DFT results

* bare C54-TiSi2(001) versus amorphous SiO2 with 4.1 OH per nm², initial uptake of tricarbonyl(trimethylenemethane)ruthenium after the inhibitor pyridine (100 Pa; a layer with a one-molecule gap in each cell wherever it stays), precursor at 10 Pa: transition-state theory on rev-vdW-DF2//r2SCAN+rVV10 (no better than guessing on published processes) (remark: this method missed its lab check on sticking probabilities; first steps on ideal surfaces, not a film's selectivity; one patch of a glass that a learned potential made; the reference surface relaxed to a lower form; the slab has a lower form; this approach missed its lab check on selectivity; uptake on TiSi2(001) is rough) decades of uptake selectivity, TiSi₂(001) over SiO₂, at 150 °C -11.4